r2SCAN run on diffusion of the pair of substitutional C and a vacancy on N sites along the Σ3 (111)[1-10] symmetric tilt grain boundary in rock-salt TiN (remark: not checked against measurements) finished: segregation energy of the defect from the TiN lattice interior (negative = trapped at the boundary) = -0.19 eV